DFT results

compound	case	functional	remark	O 1s core-level binding energy (CLBE, from the surface's pre-adsorption vacuum level, aligned to one measured peak) [eV]	O 1s core-level shift with respect to the substrate line [eV]	ΔBE_initial(O 1s) vs. substrate peak [eV]	O 1s final-state shift vs. the substrate line [eV]
a-SiO$_{2}$ (4.1 OH/nm²)	surface O atom (bonded to Si, and to Si of the adsorbate; 0.4 Å below the adsorbate-free surface's top heavy atom) beside the adsorbed product of the step O-SiH(NMe2)2* → O-SiH2(NMe2)* + MeN=CH2 (earlier: SiH(NMe2)3 binds at O-H and loses NMe2 as HNMe2), coverage 0.69 per nm²	r2SCAN ΔSCF on r2SCAN+rVV10 geometries	its lab check passed, but had no case like this; one small patch, and a learned potential made the glass; the surface is metastable, as it has a lower form; the product may have lower forms	538.24	0.03	-0.05	0.08